Relaxed structures from a DFT study of CH3 adsorbed on Co/Si-terminated CoSi(100) precovered with 3.2 Me-amd per nm²

They can include metastable forms and reference structures, such as a clean host or a free molecule. Learned potentials proposed many of the starting structures, and made any amorphous part.

A slab (C21Co64H48N10Si64), relaxed in rev-vdW-DF2 with the first 64 atoms held:
207
Lattice="12.4992 0 0 0 12.4992 0 0 0 25" pbc="T T F"
Co 0 2.219 6
Co 6.25 2.219 6
Co 3.125 5.344 6
Co 9.374 5.344 6
Co 0 8.469 6
Co 6.25 8.469 6
Co 3.125 11.594 6
Co 9.374 11.594 6
Si 0.983 0 6.055
Si 7.232 0 6.055
Si 4.107 3.125 6.055
Si 10.357 3.125 6.055
Si 0.983 6.25 6.055
Si 7.232 6.25 6.055
Si 4.107 9.374 6.055
Si 10.357 9.374 6.055
Si 4.687 0.58 6.874
Si 10.937 0.58 6.874
Co 2.468 1.562 6.929
Co 8.718 1.562 6.929
Si 1.562 3.704 6.874
Si 7.812 3.704 6.874
Co 5.593 4.687 6.929
Co 11.842 4.687 6.929
Si 4.687 6.829 6.874
Si 10.937 6.829 6.874
Co 2.468 7.812 6.929
Co 8.718 7.812 6.929
Si 1.562 9.954 6.874
Si 7.812 9.954 6.874
Co 5.593 10.937 6.929
Co 11.842 10.937 6.929
Co 4.687 2.468 8.21
Co 10.937 2.468 8.21
Co 1.562 5.593 8.21
Co 7.812 5.593 8.21
Co 4.687 8.718 8.21
Co 10.937 8.718 8.21
Co 1.562 11.842 8.21
Co 7.812 11.842 8.21
Si 0.58 1.562 8.264
Si 6.829 1.562 8.264
Si 3.704 4.687 8.264
Si 9.954 4.687 8.264
Si 0.58 7.812 8.264
Si 6.829 7.812 8.264
Si 3.704 10.937 8.264
Si 9.954 10.937 8.264
Co 5.344 0 9.139
Co 11.594 0 9.139
Si 3.125 0.983 9.084
Si 9.374 0.983 9.084
Co 2.219 3.125 9.139
Co 8.469 3.125 9.139
Si 0 4.107 9.084
Si 6.25 4.107 9.084
Co 5.344 6.25 9.139
Co 11.594 6.25 9.139
Si 3.125 7.232 9.084
Si 9.374 7.232 9.084
Co 2.219 9.374 9.139
Co 8.469 9.374 9.139
Si 0 10.357 9.084
Si 6.25 10.357 9.084
Co 0.016 2.211 10.417
Co 6.258 2.22 10.421
Co 3.155 5.362 10.409
Co 9.389 5.361 10.415
Co 0.02 8.484 10.428
Co 6.268 8.487 10.426
Co 3.135 11.59 10.425
Co 9.391 11.58 10.422
Si 4.112 3.123 10.491
Si 10.359 3.12 10.466
Si 0.988 6.262 10.481
Si 7.232 6.256 10.492
Si 4.104 9.368 10.501
Si 10.366 9.365 10.507
Si 0.983 12.473 10.5
Si 7.229 12.485 10.477
Si 4.697 0.56 11.329
Si 10.958 0.55 11.317
Co 2.486 1.502 11.317
Co 8.719 1.52 11.274
Si 1.577 3.691 11.252
Si 7.801 3.677 11.289
Co 11.864 4.644 11.324
Co 5.602 4.67 11.342
Si 4.71 6.807 11.333
Si 10.962 6.812 11.315
Si 7.847 9.931 11.332
Co 5.587 10.938 11.344
Co 2.483 7.792 11.356
Co 8.736 7.791 11.362
Si 1.58 9.929 11.351
Co 11.856 10.914 11.365
Co 1.617 5.588 12.542
Co 4.715 2.462 12.584
Co 10.968 2.476 12.551
Co 7.843 5.562 12.571
Co 4.725 8.706 12.605
Co 10.974 8.705 12.616
Co 1.589 11.838 12.624
Co 7.851 11.859 12.594
Si 0.575 1.535 12.79
Si 6.82 1.553 12.823
Si 3.756 4.689 12.84
Si 9.953 4.688 12.752
Si 0.6 7.81 12.847
Si 6.863 7.774 12.8
Si 3.699 10.918 12.83
Si 9.978 10.882 12.819
Co 2.235 3.088 13.282
Si 9.432 0.948 13.393
Co 8.493 3.051 13.351
Co 11.63 6.161 13.389
Si 6.335 10.282 13.432
Si 0.139 4.02 13.5
Co 5.411 6.153 13.496
Co 2.275 9.254 13.52
Co 8.493 9.267 13.549
Co 11.569 12.418 13.525
Si 3.207 0.957 13.572
Si 6.352 4.036 13.641
Si 3.181 7.111 13.608
Si 9.466 7.114 13.614
Co 5.321 12.388 13.571
Si 0.074 10.303 13.659
C 12.04 4.668 15.214
H 11.707 5.767 15.211
N 3.084 1.064 15.416
H 1.176 1.886 15.374
H 2.574 4.85 15.368
H 9.1 4.848 15.395
N 5.695 6.262 15.417
N 2.749 6.921 15.42
N 9.092 6.93 15.431
N 5.193 0.151 15.489
H 11.253 1.98 15.526
N 6.193 4.011 15.498
H 12.456 8.122 15.464
H 4.987 8.235 15.494
N 2.539 9.206 15.452
N 8.801 9.211 15.491
N 12.198 10.192 15.483
N 11.634 12.432 15.466
H 6.849 2.046 15.571
H 11.192 4.093 15.6
H 2.309 11.269 15.571
H 9.008 11.284 15.592
H 7.191 12.152 15.6
H 6.695 8.06 15.823
H 0.372 4.641 15.928
C 5.716 7.595 16.006
C 4.155 0.654 16.132
C 1.96 1.669 16.111
C 5.966 5.187 16.137
C 2.703 5.648 16.116
C 9.141 5.663 16.134
C 2.698 8.075 16.12
C 8.957 8.068 16.141
C 11.214 1.119 16.202
C 12.192 8.915 16.178
C 2.661 10.444 16.199
C 11.9 11.332 16.151
C 6.311 12.128 16.247
C 6.705 2.883 16.262
C 8.919 10.431 16.275
H 10.162 1.021 16.542
H 3.718 10.64 16.456
H 6.127 11.072 16.526
H 2.235 2.621 16.603
H 11.189 8.683 16.564
H 7.685 3.104 16.727
H 3.623 5.432 16.679
H 10.057 5.547 16.738
H 1.851 5.611 16.814
H 8.278 5.552 16.8
H 1.537 0.992 16.872
H 9.815 10.412 16.907
H 8.054 10.588 16.938
H 0.405 8.88 17.014
H 11.84 1.336 17.084
H 6.009 2.565 17.055
H 5.515 7.618 17.088
H 2.076 10.438 17.138
H 6.55 0.199 17.162
C 4.065 0.762 17.635
C 8.959 7.966 17.649
C 2.88 8.063 17.62
C 5.968 5.153 17.651
C 11.907 11.357 17.663
H 3.908 1.808 17.943
H 3.607 8.83 17.921
H 3.197 0.192 18.001
H 5.194 4.448 17.997
H 3.238 7.091 17.976
H 8.078 7.393 17.979
H 9.845 7.424 18.013
H 0.294 11.909 18.022
H 4.952 0.38 18.144
H 6.921 4.787 18.061
H 5.759 6.129 18.099
H 8.923 8.944 18.136
H 11.941 10.354 18.099
H 11.025 11.877 18.061
H 1.939 8.287 18.15

A slab (C21Co64H48N10Si64), relaxed in rev-vdW-DF2 with the first 64 atoms held:
207
Lattice="12.4992 0 0 0 12.4992 0 0 0 25" pbc="T T F"
Co 0 2.219 6
Co 6.25 2.219 6
Co 3.125 5.344 6
Co 9.374 5.344 6
Co 0 8.469 6
Co 6.25 8.469 6
Co 3.125 11.594 6
Co 9.374 11.594 6
Si 0.983 0 6.055
Si 7.232 0 6.055
Si 4.107 3.125 6.055
Si 10.357 3.125 6.055
Si 0.983 6.25 6.055
Si 7.232 6.25 6.055
Si 4.107 9.374 6.055
Si 10.357 9.374 6.055
Si 4.687 0.58 6.874
Si 10.937 0.58 6.874
Co 2.468 1.562 6.929
Co 8.718 1.562 6.929
Si 1.562 3.704 6.874
Si 7.812 3.704 6.874
Co 5.593 4.687 6.929
Co 11.842 4.687 6.929
Si 4.687 6.829 6.874
Si 10.937 6.829 6.874
Co 2.468 7.812 6.929
Co 8.718 7.812 6.929
Si 1.562 9.954 6.874
Si 7.812 9.954 6.874
Co 5.593 10.937 6.929
Co 11.842 10.937 6.929
Co 4.687 2.468 8.21
Co 10.937 2.468 8.21
Co 1.562 5.593 8.21
Co 7.812 5.593 8.21
Co 4.687 8.718 8.21
Co 10.937 8.718 8.21
Co 1.562 11.842 8.21
Co 7.812 11.842 8.21
Si 0.58 1.562 8.264
Si 6.829 1.562 8.264
Si 3.704 4.687 8.264
Si 9.954 4.687 8.264
Si 0.58 7.812 8.264
Si 6.829 7.812 8.264
Si 3.704 10.937 8.264
Si 9.954 10.937 8.264
Co 5.344 0 9.139
Co 11.594 0 9.139
Si 3.125 0.983 9.084
Si 9.374 0.983 9.084
Co 2.219 3.125 9.139
Co 8.469 3.125 9.139
Si 0 4.107 9.084
Si 6.25 4.107 9.084
Co 5.344 6.25 9.139
Co 11.594 6.25 9.139
Si 3.125 7.232 9.084
Si 9.374 7.232 9.084
Co 2.219 9.374 9.139
Co 8.469 9.374 9.139
Si 0 10.357 9.084
Si 6.25 10.357 9.084
Co 0.019 2.214 10.418
Co 6.265 2.226 10.421
Co 3.148 5.341 10.411
Co 9.379 5.348 10.41
Co 0.016 8.476 10.42
Co 6.269 8.477 10.424
Co 3.137 11.607 10.428
Co 9.393 11.605 10.427
Si 4.11 3.114 10.499
Si 10.36 3.092 10.484
Si 0.985 6.237 10.469
Si 7.227 6.246 10.48
Si 4.115 9.379 10.491
Si 10.364 9.384 10.484
Si 0.979 12.494 10.508
Si 7.238 12.493 10.507
Si 4.693 0.557 11.301
Si 1.588 3.677 11.304
Si 7.814 3.684 11.32
Co 11.862 4.625 11.334
Co 5.596 4.666 11.348
Si 4.713 6.819 11.319
Si 10.973 6.812 11.287
Co 2.481 7.78 11.274
Co 8.721 7.806 11.31
Si 1.566 9.936 11.297
Si 7.841 9.935 11.338
Co 5.624 10.892 11.331
Si 10.951 0.528 11.353
Co 2.476 1.535 11.364
Co 8.725 1.543 11.358
Co 11.857 10.907 11.355
Co 4.726 2.443 12.598
Co 10.976 2.42 12.58
Co 1.597 5.606 12.558
Co 7.806 5.6 12.585
Co 10.974 8.725 12.58
Co 4.751 8.751 12.597
Co 1.604 11.813 12.608
Co 7.873 11.831 12.61
Si 9.939 4.647 12.69
Si 0.593 1.516 12.83
Si 6.876 1.574 12.847
Si 3.722 4.651 12.784
Si 0.588 7.799 12.829
Si 6.827 7.782 12.812
Si 9.974 10.889 12.866
Si 3.735 10.953 12.856
Co 11.563 6.166 13.395
Si 9.471 7.097 13.369
Si 3.189 7.191 13.389
Co 2.264 9.303 13.355
Co 5.375 12.448 13.354
Co 2.248 3.056 13.47
Co 8.519 3.086 13.482
Si 0.115 4.026 13.513
Co 5.317 6.154 13.519
Co 8.518 9.178 13.544
Co 11.645 12.344 13.533
Si 3.201 0.919 13.647
Si 6.304 4.032 13.617
Si 0.111 10.239 13.625
Si 6.428 10.313 13.62
Si 9.425 0.942 13.654
C 11.87 4.676 15.169
H 11.417 5.74 15.153
H 6.359 1.805 15.383
N 2.435 3.181 15.396
N 8.772 3.237 15.411
N 5.891 3.839 15.428
H 11.04 4.02 15.445
H 2.053 5.235 15.385
H 8.344 5.283 15.435
N 2.812 0.903 15.485
N 9.055 0.951 15.487
H 11.491 1.875 15.474
N 5.364 6.084 15.46
H 0.266 8.021 15.505
N 8.409 9.085 15.476
N 12.378 10.075 15.466
N 6.372 10.157 15.465
H 9.001 11.38 15.521
H 4.832 11.516 15.462
N 11.887 12.329 15.459
H 5.011 8.131 15.583
H 10.363 8.385 15.616
H 2.552 11.335 15.594
H 0.104 4.725 15.977
C 11.917 1.119 16.141
C 2.651 2.098 16.116
C 8.962 2.14 16.127
C 5.942 2.542 16.084
C 2.406 4.466 16.084
C 8.692 4.506 16.13
C 5.578 4.956 16.122
C 7.363 9.536 16.142
C 12.148 11.225 16.145
C 4.95 7.249 16.227
C 0.316 8.883 16.187
C 5.34 10.861 16.19
C 8.923 12.213 16.23
H 0.454 1.424 16.341
C 9.482 8.479 16.256
C 2.623 12.197 16.275
H 4.936 2.189 16.353
H 3.411 4.76 16.4
H 9.669 4.822 16.535
H 1.363 8.97 16.538
H 3.895 7.152 16.561
H 9.21 7.467 16.616
H 4.582 10.18 16.621
H 7.934 12.156 16.718
H 1.691 12.26 16.846
H 6.569 2.542 16.986
H 1.753 4.459 16.975
H 7.994 4.454 16.979
H 5.745 11.505 16.992
H 3.436 12.021 16.997
H 9.701 12.075 17
H 11.362 1.131 17.091
H 5.575 7.413 17.12
H 12.174 8.662 17.055
H 9.755 9.095 17.133
C 2.72 2.159 17.627
C 9.114 2.223 17.628
C 5.511 4.936 17.634
C 7.279 9.408 17.644
C 12.191 11.169 17.655
H 9.964 2.88 17.876
H 3.235 1.288 18.047
H 3.249 3.061 17.958
H 5.529 3.919 18.038
H 4.606 5.436 18.005
H 7.636 8.421 17.967
H 6.255 9.54 18.009
H 11.345 10.567 18.028
H 0.61 10.681 18.012
H 9.288 1.245 18.086
H 1.709 2.197 18.069
H 8.229 2.668 18.107
H 6.37 5.485 18.055
H 7.915 10.161 18.141
H 12.131 12.16 18.114

A slab (C21Co64H48N10Si64), relaxed in rev-vdW-DF2 with the first 64 atoms held:
207
Lattice="12.4992 0 0 0 12.4992 0 0 0 25" pbc="T T F"
Co 0 2.219 6
Co 6.25 2.219 6
Co 3.125 5.344 6
Co 9.374 5.344 6
Co 0 8.469 6
Co 6.25 8.469 6
Co 3.125 11.594 6
Co 9.374 11.594 6
Si 0.983 0 6.055
Si 7.232 0 6.055
Si 4.107 3.125 6.055
Si 10.357 3.125 6.055
Si 0.983 6.25 6.055
Si 7.232 6.25 6.055
Si 4.107 9.374 6.055
Si 10.357 9.374 6.055
Si 4.687 0.58 6.874
Si 10.937 0.58 6.874
Co 2.468 1.562 6.929
Co 8.718 1.562 6.929
Si 1.562 3.704 6.874
Si 7.812 3.704 6.874
Co 5.593 4.687 6.929
Co 11.842 4.687 6.929
Si 4.687 6.829 6.874
Si 10.937 6.829 6.874
Co 2.468 7.812 6.929
Co 8.718 7.812 6.929
Si 1.562 9.954 6.874
Si 7.812 9.954 6.874
Co 5.593 10.937 6.929
Co 11.842 10.937 6.929
Co 4.687 2.468 8.21
Co 10.937 2.468 8.21
Co 1.562 5.593 8.21
Co 7.812 5.593 8.21
Co 4.687 8.718 8.21
Co 10.937 8.718 8.21
Co 1.562 11.842 8.21
Co 7.812 11.842 8.21
Si 0.58 1.562 8.264
Si 6.829 1.562 8.264
Si 3.704 4.687 8.264
Si 9.954 4.687 8.264
Si 0.58 7.812 8.264
Si 6.829 7.812 8.264
Si 3.704 10.937 8.264
Si 9.954 10.937 8.264
Co 5.344 0 9.139
Co 11.594 0 9.139
Si 3.125 0.983 9.084
Si 9.374 0.983 9.084
Co 2.219 3.125 9.139
Co 8.469 3.125 9.139
Si 0 4.107 9.084
Si 6.25 4.107 9.084
Co 5.344 6.25 9.139
Co 11.594 6.25 9.139
Si 3.125 7.232 9.084
Si 9.374 7.232 9.084
Co 2.219 9.374 9.139
Co 8.469 9.374 9.139
Si 0 10.357 9.084
Si 6.25 10.357 9.084
Co 0.02 2.225 10.42
Co 6.271 2.216 10.417
Co 3.147 5.346 10.418
Co 9.391 5.345 10.424
Co 0.008 8.474 10.423
Co 6.264 8.479 10.419
Co 3.14 11.598 10.421
Co 9.392 11.607 10.422
Si 4.111 3.103 10.482
Si 10.359 3.112 10.487
Si 0.987 6.249 10.467
Si 7.24 6.247 10.489
Si 4.104 9.376 10.496
Si 10.356 9.375 10.497
Si 0.985 12.486 10.494
Si 7.233 12.494 10.501
Si 4.699 0.553 11.32
Si 10.959 0.561 11.327
Co 2.483 1.532 11.348
Si 1.608 3.679 11.305
Si 7.841 3.692 11.322
Co 5.609 4.649 11.278
Co 11.839 4.678 11.313
Si 4.707 6.81 11.289
Si 10.949 6.804 11.333
Co 2.485 7.758 11.348
Co 8.737 7.767 11.326
Si 1.571 9.914 11.323
Si 7.81 9.936 11.293
Co 8.733 1.541 11.352
Co 5.599 10.914 11.357
Co 11.854 10.919 11.354
Co 4.722 2.466 12.588
Co 10.969 2.468 12.598
Co 1.596 5.594 12.553
Co 7.869 5.625 12.604
Co 4.718 8.7 12.578
Co 10.958 8.706 12.592
Co 1.595 11.81 12.585
Co 7.854 11.822 12.596
Si 0.621 1.521 12.798
Si 6.854 1.531 12.785
Si 3.718 4.684 12.8
Si 9.954 4.656 12.813
Si 0.542 7.77 12.773
Si 6.846 7.824 12.839
Si 3.717 10.908 12.848
Si 9.997 10.944 12.837
Co 8.478 9.333 13.341
Si 0.119 3.988 13.368
Si 6.317 4.065 13.4
Co 5.369 6.179 13.38
Co 2.213 9.273 13.413
Co 2.262 3.04 13.501
Co 8.465 3.026 13.52
Si 3.253 7.136 13.548
Co 5.388 12.422 13.463
Co 11.66 12.432 13.486
Si 3.168 0.876 13.597
Si 9.448 0.903 13.611
Co 11.619 6.056 13.561
Si 9.52 7.202 13.612
Si 0.061 10.286 13.643
Si 6.312 10.286 13.636
C 2.55 7.764 15.238
H 2.246 8.871 15.237
N 5.65 0.043 15.38
N 11.917 0.056 15.415
N 9.068 0.719 15.428
N 2.741 0.757 15.416
H 4.989 2.02 15.431
H 11.409 2.081 15.414
N 2.646 3.054 15.437
H 7.907 8.489 15.442
H 2.246 11.234 15.375
H 9.567 11.19 15.398
N 8.574 2.971 15.46
H 2.829 5.134 15.499
N 11.43 5.94 15.497
N 9.449 7.113 15.461
H 12.126 8.209 15.521
N 5.911 10.257 15.468
N 12.209 10.276 15.475
H 8.211 5.017 15.592
H 1.662 7.206 15.555
H 5.566 8.202 15.552
H 0.781 5.008 15.663
H 6.672 1.818 15.824
C 5.686 1.37 15.973
H 3.332 7.7 16.007
C 11.907 1.357 16.073
C 8.773 1.837 16.123
C 2.739 1.914 16.108
C 3.042 4.27 16.137
C 5.829 11.459 16.107
C 12.101 11.458 16.126
C 9.109 11.919 16.08
C 2.624 11.977 16.093
H 0.431 1.727 16.237
C 8.14 4.129 16.226
C 10.403 6.453 16.151
C 8.422 7.844 16.175
C 12.143 9.042 16.232
C 5.571 9.068 16.232
H 4.134 4.283 16.33
C 12.424 5.234 16.299
H 8.098 11.555 16.302
H 7.075 4.028 16.529
H 3.589 11.611 16.472
H 7.667 7.175 16.626
H 12.034 4.273 16.688
H 4.562 9.161 16.666
H 11.215 8.997 16.829
H 0.504 8.9 16.913
H 1.923 12.041 16.93
H 11.374 1.35 17.039
H 5.435 1.384 17.043
H 8.839 8.502 16.959
H 9.697 11.933 17.008
H 8.737 4.284 17.138
H 2.519 4.409 17.099
H 6.273 8.865 17.058
H 0.282 5.837 17.155
C 8.655 1.806 17.629
C 2.869 1.913 17.614
C 12.183 11.432 17.636
C 5.941 11.457 17.617
C 10.305 6.348 17.654
H 3.685 2.579 17.929
H 6.726 10.759 17.943
H 8.678 0.788 18.03
H 3.075 0.913 18.011
H 7.719 2.282 17.956
H 10.611 5.351 17.996
H 9.287 6.534 18.012
H 0.509 10.787 17.97
H 6.18 12.445 18.019
H 1.946 2.291 18.085
H 9.482 2.372 18.088
H 10.976 7.075 18.143
H 11.262 11.007 18.069
H 5.001 11.117 18.083
H 12.331 12.428 18.063

A slab (C21Co64H48N10Si64), relaxed in rev-vdW-DF2 with the first 64 atoms held:
207
Lattice="12.4992 0 0 0 12.4992 0 0 0 25" pbc="T T F"
Co 0 2.219 6
Co 6.25 2.219 6
Co 3.125 5.344 6
Co 9.374 5.344 6
Co 0 8.469 6
Co 6.25 8.469 6
Co 3.125 11.594 6
Co 9.374 11.594 6
Si 0.983 0 6.055
Si 7.232 0 6.055
Si 4.107 3.125 6.055
Si 10.357 3.125 6.055
Si 0.983 6.25 6.055
Si 7.232 6.25 6.055
Si 4.107 9.374 6.055
Si 10.357 9.374 6.055
Si 4.687 0.58 6.874
Si 10.937 0.58 6.874
Co 2.468 1.562 6.929
Co 8.718 1.562 6.929
Si 1.562 3.704 6.874
Si 7.812 3.704 6.874
Co 5.593 4.687 6.929
Co 11.842 4.687 6.929
Si 4.687 6.829 6.874
Si 10.937 6.829 6.874
Co 2.468 7.812 6.929
Co 8.718 7.812 6.929
Si 1.562 9.954 6.874
Si 7.812 9.954 6.874
Co 5.593 10.937 6.929
Co 11.842 10.937 6.929
Co 4.687 2.468 8.21
Co 10.937 2.468 8.21
Co 1.562 5.593 8.21
Co 7.812 5.593 8.21
Co 4.687 8.718 8.21
Co 10.937 8.718 8.21
Co 1.562 11.842 8.21
Co 7.812 11.842 8.21
Si 0.58 1.562 8.264
Si 6.829 1.562 8.264
Si 3.704 4.687 8.264
Si 9.954 4.687 8.264
Si 0.58 7.812 8.264
Si 6.829 7.812 8.264
Si 3.704 10.937 8.264
Si 9.954 10.937 8.264
Co 5.344 0 9.139
Co 11.594 0 9.139
Si 3.125 0.983 9.084
Si 9.374 0.983 9.084
Co 2.219 3.125 9.139
Co 8.469 3.125 9.139
Si 0 4.107 9.084
Si 6.25 4.107 9.084
Co 5.344 6.25 9.139
Co 11.594 6.25 9.139
Si 3.125 7.232 9.084
Si 9.374 7.232 9.084
Co 2.219 9.374 9.139
Co 8.469 9.374 9.139
Si 0 10.357 9.084
Si 6.25 10.357 9.084
Co 0.011 2.227 10.426
Co 6.267 2.228 10.426
Co 3.14 5.349 10.421
Co 9.383 5.341 10.418
Co 0.023 8.464 10.416
Co 6.259 8.476 10.417
Co 3.146 11.595 10.425
Co 9.389 11.602 10.423
Si 7.238 0.007 10.487
Si 4.112 3.115 10.504
Si 10.352 3.117 10.502
Si 0.987 6.239 10.497
Si 7.226 6.228 10.49
Si 4.106 9.365 10.489
Si 10.362 9.37 10.463
Si 0.991 12.497 10.488
Si 4.716 0.55 11.336
Si 10.937 0.556 11.302
Co 2.497 1.511 11.33
Si 1.564 3.678 11.296
Si 7.821 3.663 11.345
Si 4.696 6.813 11.319
Si 10.959 6.806 11.299
Co 8.72 7.796 11.292
Si 1.591 9.938 11.322
Si 7.852 9.935 11.302
Co 5.601 10.922 11.324
Co 11.854 10.904 11.275
Co 8.727 1.534 11.36
Co 5.602 4.665 11.36
Co 11.846 4.661 11.355
Co 2.478 7.788 11.352
Co 4.74 2.444 12.603
Co 10.973 2.435 12.602
Co 1.588 5.563 12.594
Co 7.841 5.565 12.6
Co 4.705 8.72 12.603
Co 10.977 8.74 12.561
Co 7.853 11.83 12.586
Co 1.626 11.867 12.596
Si 0.603 1.568 12.844
Si 9.972 4.62 12.806
Si 3.737 4.69 12.83
Si 0.593 7.761 12.781
Si 6.853 7.767 12.785
Si 3.702 10.892 12.822
Si 9.955 10.912 12.835
Si 6.845 1.512 12.86
Co 2.242 3.067 13.347
Si 9.454 7.143 13.382
Si 6.373 10.214 13.391
Si 0.065 10.321 13.389
Co 11.624 12.423 13.367
Co 8.5 3.001 13.514
Co 5.383 6.199 13.47
Co 11.587 6.175 13.485
Co 8.488 9.193 13.546
Co 2.183 9.265 13.532
Co 5.395 12.296 13.548
Si 3.29 0.926 13.611
Si 9.479 0.896 13.64
Si 0.07 4.033 13.638
Si 6.285 4.052 13.648
Si 3.18 7.145 13.619
N 3.208 0.755 15.45
N 8.721 3.053 15.437
H 3.287 4.901 15.381
H 8.252 5.094 15.44
N 5.63 6.342 15.393
N 11.784 6.264 15.412
N 2.726 6.914 15.41
H 11.503 8.329 15.371
H 5.239 8.396 15.412
N 9.265 0.809 15.486
H 5.848 1.989 15.508
H 1.674 2.119 15.451
N 12.193 3.993 15.471
N 5.896 4.058 15.471
N 2.158 9.148 15.471
H 9.985 11.361 15.542
N 5.268 12.236 15.473
H 11.979 1.919 15.565
C 8.665 9.072 15.557
H 1.871 11.202 15.62
H 7.256 11.661 15.63
H 9.675 9.406 15.83
H 8.55 8.045 15.942
C 4.205 0.152 16.132
C 8.986 1.964 16.141
C 8.751 4.36 16.085
C 5.808 5.25 16.111
C 11.992 5.173 16.119
C 2.793 5.612 16.056
C 11.551 7.522 16.111
C 5.602 7.619 16.099
C 2.345 8.004 16.111
H 7.934 9.706 16.07
C 2.167 1.447 16.173
C 5.756 2.823 16.214
C 11.995 2.782 16.247
H 9.79 4.7 16.19
C 1.759 10.313 16.248
C 9.794 12.18 16.243
H 1.788 5.215 16.256
C 6.363 11.684 16.259
H 6.605 7.91 16.445
H 1.401 0.761 16.58
H 0.694 10.252 16.553
H 6.144 10.652 16.595
H 4.76 2.763 16.687
H 10.59 7.505 16.654
H 10.756 12.426 16.734
H 11.031 2.82 16.762
H 12.349 7.764 16.826
H 2.563 2.073 16.993
H 0.271 2.629 17.016
H 6.522 2.691 16.996
H 3.359 5.639 16.998
H 4.935 7.592 16.976
H 9.094 11.814 17.011
H 8.275 4.38 17.076
H 2.372 10.442 17.156
H 6.584 12.296 17.153
C 4.105 0.003 17.631
C 11.992 5.165 17.631
C 5.948 5.332 17.613
C 2.196 7.91 17.613
C 8.977 1.913 17.652
H 6.774 6.014 17.871
H 1.913 6.902 17.932
H 4.493 11.524 17.946
H 3.071 0.09 17.98
H 8.191 1.216 17.987
H 0.331 4.57 18.022
H 11.067 4.707 18.018
H 12.056 6.175 18.044
H 1.446 8.614 17.993
H 4.703 0.772 18.149
H 9.925 1.529 18.055
H 8.786 2.889 18.107
H 6.148 4.357 18.068
H 5.044 5.745 18.085
H 3.153 8.158 18.105
